Calculated properties

We ran HSE06 ΔSCF on r2SCAN geometries on a Zr-for-Hf substitution (ZrHf) in monoclinic HfO2 (P21/c) (charge 0, atom: O with 2 Hf at 2.04 to 2.13 Å and 1 Zr at 2.06 Å, 2.1 Å from the defect) (remark: such values missed their lab check) and found that its core-level O 1s binding-energy shift (relative to the same site in the perfect crystal) is -0.01 eV and its core-level O 1s binding-energy shift (relative to the mean over O's sites in the perfect crystal) is -0.27 eV.
When gaseous IrF3(NH2) (name: amidotrifluoroiridium) is calculated with binary-encounter-Bethe (BEB) theory on Hartree-Fock orbitals with an ωB97M-V threshold (remark: not checked against measurements; its ionization threshold is unsure; Hartree-Fock's electronic state may differ from DFT's), the total electron-impact ionization cross section at 12 eV is 0.0646 Å², the total electron-impact ionization cross section at 15 eV is 0.349 Å², the total electron-impact ionization cross section at 20 eV is 1.52 Å², the total electron-impact ionization cross section at 30 eV is 4.46 Å², the total electron-impact ionization cross section at 50 eV is 7.57 Å² and the total electron-impact ionization cross section at 70 eV is 8.82 Å².
We ran harmonic transition-state theory on RPBE//rev-vdW-DF2 on the reaction MoCp2Cl2* + B* → MoCp2Cl* + BCl* on Mo(110) (remark: the barrier may be far too high, as the path may not begin at the reactant's lowest pose) and found that its log10 of the forward rate constant in s⁻¹ (200 °C, per site at unit coverages) is -0.5, its log10 of the forward rate constant in s⁻¹ (300 °C, per site at unit coverages) is 1.9, its log10 of the forward rate constant in s⁻¹ (400 °C, per site at unit coverages) is 3.6 and its log10 of the backward rate constant in s⁻¹ (300 °C, per site at unit coverages) is -17.2.
We ran optB88-vdW//rev-vdW-DF2 on CH3CHC on the Si-terminated IrSi(011) surface (axes b < a < c) (remark: the same calculation in rev-vdW-DF2 missed its lab check) and found that its formation energy (against CH4(g) and H2(g)) is 2.93 eV.
We ran DFT-HSE06 on a substitutional Sr dopant (SrGe) in Ge (remark: a further charge may be stable; this method missed its lab check) and found that its highest stable charge is 0.00 e and its lowest stable charge is -2 e.
When a Ga-for-Hf substitution (GaHf) in HfZrO4 (Pc) (spin magnetic moments of 1 and 0 μB in charge states 0 and -1, respectively) is calculated with DD-r2SCAN (remark: the same atoms are lower as another defect), the mass-weighted displacement ΔQ between the charge states (0/-1) is 3.30 amu^½ Å and the largest displacement of an atom between the charge states (0/-1) is 0.22 Å.
When the gas-phase reaction TaCl5 + HCOOH → Ta(HCOO)Cl4 + HCl is calculated with ωB97X-D3(BJ), the activation entropy at 298 K and 1 bar (from separated reactants, singlet path) is -141.4 J/(mol K) and the zero-point contribution to the activation enthalpy (from separated reactants, singlet path) is -7.9 kJ/mol.
When H2 adsorbed on amorphous SiO2 with 4.1 OH per nm², carrying the product of O-H* + MoCp2H2 → O-MoH(C5H5)2* + H2 (supercell area of 1.45 nm²) is calculated with r2SCAN+rVV10 (remark: not checked against measurements; one patch of a glass that a learned potential made; the precursor's own reaction is doubtful; the slab has a lower form), the molecular adsorption energy (negative if bound) is -0.14 eV.